First-principles data

## hydroxylated (010) face of beta-Ga2O3 bearing 5.8 terminal and 5.8 bridging OH groups per square nanometer, surface Ga atom (bonded to 5 O, and to Cl of the adsorbate; 1.7 Å below the adsorbate-free surface's top heavy atom) beside reacted HCl (split into Cl (on Ga) and H (on O)), coverage = 0.73/nm2
HSE06 ΔSCF on r2SCAN+rVV10 geometries results
remark: its lab check passed, but had no case like this; its calibration, in a metal, may not carry over; other products may be lower
core-level Ga 2p3/2 binding energy (from the vacuum level of the adsorbate-free surface, calibrated to one measured line): 1122.65 eV